Simulation summary

romarchite (SnO), sheet, thickness of 3 layers; rev-vdW-DF2; cleavage energy E_cl: 0.42 J/m²